First-principles data

Q: What does DD-r2SCAN give for Ca at the In position (Ca_{In}) in bixbyite indium(III) oxide (on In bonded to 6 O at 2.18 Å on average, magnetization 1 μB per cell at charge 0 and 0 μB per cell at charge -1) (remark: the same atoms are lower as another defect; the host also self-traps holes; from an extrapolated curve; such barriers missed their lab check, and real ones can be far lower)?
A: The classical hole trapping barrier from configuration-coordinate potential energy curves, defect charge -1 before capture is 0.01 eV and the Marcus barrier for hole capture in charge state -1 is 0.00 eV.

Q: What does r2SCAN on HSE06 geometries give for a pair made of Hf at the Al position and O at the N position (Hf_{Al}–O_{N}) in AlN (aluminum nitride) (charge -1, spin 1/2, about Cs symmetry, nucleus: Al with 3 N at 1.94 to 1.96 Å, 2.7 Å from the atom with the most spin) (remark: the isotropic part lacks core polarization)?
A: The ²⁷Al Fermi contact coupling A_iso is -128 MHz and the ²⁷Al anisotropic hyperfine constant b (A∥ = a + 2b) is -7.75 MHz.

Q: What does r2SCAN+rVV10//rev-vdW-DF2 give for CCC* → C2* + C* on Ni(111) (remark: the same calculation in rev-vdW-DF2 missed its lab check; the surface itself rearranges)?
A: The Ea from the adsorbed reactant is 1.55 eV.

Task: estimate the r2SCAN+rVV10 result for ZrCl4 adsorbed on β-Si3N4(0001) carrying 6.0 Cl atoms and 6.0 NH groups per square nanometre (molecularly adsorbed at 0.67 per nm²).
Answer: deformation energy of the substrate 0.00 eV, adsorbate distortion energy 0.00 eV, interaction energy of the deformed adsorbate and surface -0.34 eV, nonlocal dispersion component of E_ads -0.25 eV, ΔZPE of adsorption 0.01 eV and highest harmonic vibrational frequency of the adsorbate 424 cm⁻¹

Task: estimate the DD-RSH-CAM result for an Ag interstitial defect (Ag_{i}) in stibnite antimony sulfide (Pnma, #62) (remark: a lower state may be missing; less sure for a partly filled d or f shell; this method missed its lab check).
Answer: (+3/+1) defect level above the top of the valence band 0.35 eV, (+3/+1) defect level below the bottom of the conduction band 1.47 eV, (+1/-1) defect level above the top of the valence band 1.39 eV and (+1/-1) defect level below the bottom of the conduction band 0.42 eV

Q: What does HSE06 on r2SCAN geometries give for zinc-blende SiC (3C, F-43m) with 3.12% Se substitution on the Si sublattice (1.5×10²¹ dopants/cm³) (ordered doping, neutral -43m-symmetry centers, lattice parameters constrained to undoped r2SCAN values, excluding spin-orbit coupling) (remark: this method missed its lab check; another form is close in energy, and other methods may prefer it; the Fermi level is uncertain)?
A: The Fermi level position above the VBM is 3.008 eV.

Q: What does RPBE on rescaled r2SCAN geometries give for an additional N atom in a-Ru37Ta37N26 (in one cell, at the highest saddle of the easiest endless path, with nearby atoms Ru 1.90, Ru 1.90, Ru 2.13, Ta 2.15, Ta 2.46 Å away, without zero-point energy) (remark: not checked against measurements; exchange with the host's own atoms wasn't searched, and may be easier; for H in metallic glasses such barriers are mostly above the measured ones; a learned potential made the glass)?
A: The permeation activation energy (per atom, referenced to gas-phase N2) is 1.26 eV and the diffusion activation energy ED is 1.81 eV.

Task: estimate the RPBE at r2SCAN's lattice result for a pair made of Cu at the Zn position and Na at the Zn position (Cu_{Zn}–Na_{Zn}) in ZnO (zinc(II) oxide) (charge state 0, Cs symmetry).
Answer: mean separation of the defect's sodium atom from 4 neighbouring oxygen atoms 2.172 Å

Task: estimate the LAK on r2SCAN geometries result for an O atom (bonded to 1 In, 1 Ga and 1 Zn; 3.31 Å from the defect) at an O vacancy with one H 4.3 Å away (charge +1; as H on metal; the missing O was bonded to 2 In and 1 Ga; the metals nearest to the vacant site are Ga at 1.9 Å, In at 2.4 Å, In at 2.9 Å, Zn at 3.3 Å and Zn at 4.0 Å) in a-InGaZnO4 at a low density of 4.75 g/cm³ (remark: such values missed their lab check; a learned potential made the glass).
Answer: oxygen-17 quadrupolar coupling C_Q 5.26 MHz

Task: estimate the PBE0-D3(BJ)/SMD//B3LYP-D4 result for Sc-O bond breaking by H3PO4(aq) in Sc2O3 modeled as a Sc(OH)2(H2O)-OSc(OH)2(H2O) cluster (with 3 extra explicit water molecules and 1 M etchant, route where the new group first attaches to the metal) (remark: this method missed its lab check; includes the metal's uptake of water; the metal may hold too few waters; forms with a further bridge, which can be much lower, were left out).
Answer: Gibbs free energy ΔG at 25 °C of the second transition state, in which the Sc–O bond breaks and H is transferred, referenced to infinitely separated reactants -96.7 kJ/mol

Q: What does harmonic transition-state theory on optB88-vdW//rev-vdW-DF2 give for the reaction Mo(C6H6)2* → Mo(C6H6)* + C6H6* on Mo(110) precovered with 4.6 O per nm² (1.75 nm² cell) (remark: the same calculation in rev-vdW-DF2 missed its lab check on clean surfaces' barriers; the path may rise further; any barrier to entering the layer is left out; only an estimate, as no saddle converged; may be too fast, as any rise to the separated fragments isn't counted)?
A: The log10 of the reactive sticking coefficient at 300 °C, neglecting site blocking by the layer is 0.0.

Task: estimate the PBEsol ΔSCF on r2SCAN+rVV10 geometries result for a Ti atom (bonded to 4 Cl, and to 2 O of the surface) of intact adsorbed TiCl4 on bare anatase TiO2(101) (coverage 0.86 per nm²) (remark: not checked against measurements; less sure for a transition metal in a compound).
Answer: titanium 2p3/2 core-electron binding energy shift (ΔCEBE) from Ti bonded to 4 Cl in gaseous TiCl4 -1.61 eV

Q: What does RPBE//rev-vdW-DF2 give for the reaction SiIN(CH3)2* → N(CH3)2* + SiI* on Si/Ti-terminated Ti5Si3(0001) (remark: the program warned about an electronic state)?
A: The Ea from the adsorbed reactant is 1.09 eV.

Q: What does RPBE//rev-vdW-DF2 give for the reaction Rh(MeCp)(chd)* → Rh(MeCp)* + chd* on Rh(211) precovered with 7.9 NH per nm² (1.78 nm² cell, chd: 1,3-cyclohexadiene) (remark: DFT didn't follow the whole path; the reactant is unbound in this method, so this means little)?
A: The Ea from the adsorbed reactant is 2.39 eV.

Q: What does optB86b-vdW on r2SCAN geometries give for Au at the Si position (Au_{Si}) in orthorhombic IrSi (iridium monosilicide) (Pnma, #62) (remark: not checked against measurements)?
A: The Au impurity formation energy, referenced to bulk Au and bulk Si is 3.20 eV.

Q: What does r2SCAN on r2SCAN+rVV10 geometries give for an N atom (bonded to 2 C and Si, and to Cu of the surface) of intact adsorbed SiMe3(NMe2) on bare Cu(100) (coverage 0.99 per nm²)?
A: The net Bader charge of the nitrogen atom in the ground state is -1.44 e.

Q: What does DD-PBE0 on HSE06 geometries give for a pair made of Sc at the Mg position and Sc at the Mg position (Sc_{Mg}–Sc_{Mg}) in MgO (magnesia) (charge +1, spin 1/2, about D2h symmetry)?
A: The net unpaired spin on all magnesium atoms combined is 0.04 electrons, the net unpaired spin on all oxygen atoms combined is 0.18 electrons and the net unpaired spin on all scandium atoms combined is 0.79 electrons.

Q: What does r2SCAN give for a Ga atom (bonded to 4 O; 2.39 Å from the defect) at an O vacancy holding two H (charge +2; as one H on metal and a hydroxyl; the missing O was bonded to 4 Zn; nearest metals Zn at 1.8 Å, Zn at 2.1 Å, Zn at 2.7 Å, Zn at 2.9 Å and Ga at 3.5 Å) in amorphous In-Ga-Zn oxide (In:Ga:Zn = 1:3:6) (remark: such values missed their lab check; a learned potential made the glass)?
A: The nuclear quadrupole coupling constant C_Q of ⁷¹Ga is 25.0 MHz and the quadrupolar asymmetry parameter ηQ is 0.56.

Q: What does HISS + transition-state theory with r2SCAN prefactors give for H_i defect in amorphous In-Ga-Zn oxide, cation ratio In:Ga:Zn = 2:2:1 (168-atom cell, configuration 7) (remark: a learned potential made the glass; the activation energy is too high, to judge by measurements)?
A: The lg(D / cm² s⁻¹) at 100 °C for q = +1 is -16.7, the lg(D / cm² s⁻¹) at 200 °C for q = +1 is -13.6, the lg(D / cm² s⁻¹) at 300 °C for q = +1 is -11.5 and the lg(D / cm² s⁻¹) at 400 °C for q = +1 is -10.0.

Task: estimate the r2SCAN result for a pair made of N at the P position and O at the P position (N_{P}–O_{P}) in GaP (gallium(III) phosphide) (charge 0, Cs symmetry, local vibrational mode: the highest of 5).
Answer: harmonic wavenumber ν̃ 503 cm⁻¹, harmonic vibrational frequency (64-site supercell, single k-point) 508 cm⁻¹ and harmonic wavenumber after ¹⁴N → ¹⁵N isotopic substitution at the defect N atom 487 cm⁻¹

Q: What does PBEsol on r2SCAN geometries give for Zr_Ru in a-Ru72B28 (averaged over the different sites) (remark: not checked against measurements; a learned potential made the glass)?
A: The substitutional formation energy referenced to bulk Zr and bulk Ru is -0.97 eV.

Task: estimate the r2SCAN+rVV10 result for a wurtzite ZnO (0001) slab model (space group P63mc, 7 cation layers, no substrate) (p(2×2), +P face capped with 2 OH⁻ and −P face with 2 H⁺, 1 Ca on Zn sites per 36 Å², dopants in the top cation layer of the −P face) (remark: not checked against measurements; sensitive to the arrangement of H).
Answer: change in E_vac(positive polar face) − E_vac(negative polar face) due to doping 0.04 eV

Q: What does LAK on r2SCAN geometries give for a Zn atom (bonded to 3 O; to 4 O without the defect; 3.82 Å from the defect) at interstitial H (charge -1; as a hydroxyl; nearest metals Zn at 2.5 Å, Zn at 2.5 Å, In at 2.7 Å, Zn at 2.7 Å and Zn at 2.8 Å) in amorphous In-Ga-Zn-O (In:Ga:Zn = 1:1:4) (remark: such values missed their lab check; a learned potential made the glass; metals trap two of the electrons, and in HSE06 such forms are almost never as stable as charge +1; includes a lasting rearrangement of the glass)?
A: The ⁶⁷Zn C_Q is 50.9 MHz.

Q: What does HSE06 on r2SCAN geometries give for an In atom (bonded to 5 O; 2.81 Å from the defect) at interstitial H (charge -1; as H on metal; nearest metals In at 1.9 Å, In at 2.0 Å, In at 2.8 Å, Zn at 3.0 Å and In at 3.2 Å) in amorphous InZnO_x (In/Zn = 5/1) (remark: such values missed their lab check, which had only other elements; a learned potential made the glass; usually not the lowest form at this charge; includes a lasting rearrangement of the glass)?
A: The quadrupole coupling constant C_Q of ¹¹⁵In is -141 MHz.

Task: estimate the PBE0-D3(BJ)//ωB97X-D3(BJ) result for an intermediate of the gas-phase ligand exchange Rh(EtCp)(chd) + AlH3 → RhH(chd) + AlH2(EtCp) (singlet, with both the old and the new bonds; chd: 1,3-cyclohexadiene) (remark: not checked against measurements).
Answer: relative enthalpy ΔH at 298 K (isolated reactants taken as zero) -85.7 kJ/mol

Task: estimate the harmonic transition-state theory on r2SCAN+rVV10//rev-vdW-DF2 result for the reaction MoCl5* → MoCl4* + Cl* on Si-terminated Mo3Si(110) precovered with 14.8 H per nm² (1.35 nm² cell) (remark: the same calculation in rev-vdW-DF2 missed its lab check on clean surfaces' barriers; the layer rearranges into a higher form than its reference, and a lower one may exist; a lower path, on which other bonds change too, may exist; may be too fast, as any rise to the separated fragments isn't counted).
Answer: log₁₀ of the forward rate constant kf (s⁻¹) at 200 °C 10.3, log₁₀ of the forward rate constant kf (s⁻¹) at 300 °C 10.7 and log₁₀ of the forward rate constant kf (s⁻¹) at 400 °C 11.0

Q: What does HSE06 give for a C interstitial defect (C_{i}) in trigonal tellurium (P3121, #152) (μi = μi(pure element) for every species) (remark: an unsure finite-size correction; a lower state may be missing; not checked against measurements)?
A: The ground-state defect charge for EF − EV = Eg/2 is 0.00 e.

Q: What does HSE06 give for a Ge dangling bond (backed by two Si and one Ge) near the interface of SiO2 on relaxed Si0.5Ge0.5(001) (0.5 Å into the Si0.5Ge0.5 from interface 2, total charge 0, reaction: Ge-H + NH3 → Ge-NH2 + H2) (remark: one path at one site in one model; the bonds that change differ from those named; an end point may not be fully relaxed; not checked against measurements)?
A: The Ea,fwd is 1.52 eV, the reverse barrier is 0.25 eV and the energy of reaction (final minus initial state) is 1.26 eV.

Task: estimate the PBEsol on r2SCAN geometries result for Au interstitial in a-Al2O3 (in charge state -1, EF = (E_VBM + E_CBM)/2, averaged over the most favourable site per cell) (remark: not checked against measurements; a learned potential made the glass).
Answer: incorporation energy with respect to bulk Au 2.67 eV and E_sol (ref. free Au atom) -1.06 eV

Q: What does r2SCAN give for cubic SrF2 (strontium fluoride) (Fm-3m, #225) (fluorite structure, (001)[100] shear, other stress components relaxed)?
A: The strain normal to the shear plane at 1.4% shear strain is 0.0 %, the strain normal to the shear plane at 3.5% shear strain is 0.0 %, the strain normal to the shear plane at 7% shear strain is 0.1 %, the strain normal to the shear plane at 10.5% shear strain is 0.2 %, the strain normal to the shear plane at 14% shear strain is 0.3 % and the strain normal to the shear plane at 17.5% shear strain is 0.7 %.

Q: What does r2SCAN on HSE06 geometries give for Ir at the Si position (Ir_{Si}) in beta-silicon carbide (3C stacking, Q = 0 e, electron spin 1/2, symmetry ≈ Cs) (remark: probably depends on the cell's size)?
A: The net unpaired spin on all carbon atoms combined is 0.36 electrons, the net unpaired spin on all iridium atoms combined is 0.18 electrons and the net unpaired spin on all silicon atoms combined is 0.45 electrons.

Task: estimate the r2SCAN+rVV10 result for Ti(OiPr)4 adsorbed on W(110), with half a layer of O in threefold hollows (2×1) (molecularly adsorbed at 0.59 per nm²).
Answer: shortest O(adsorbate)-W(surface) bond length 2.12 Å, shortest Ti(adsorbate)-O(surface) bond length 2.10 Å, largest adsorption-induced change in Ti-O bond length 0.197 Å, largest adsorption-induced change in C-O bond length 0.055 Å and largest adsorption-induced change in C-H bond length 0.024 Å